compound; symmetry; case; theory; remark; hole effective mass (harmonic mean over directions) [m_e]
AlLaO8Ta2; C2; under biaxial strain of -1% in the (100) plane; DFT-r2SCAN; doubtful; 1.656
Al3As4Ga2P; I-4m2; -; DFT (LDA); -; 0.186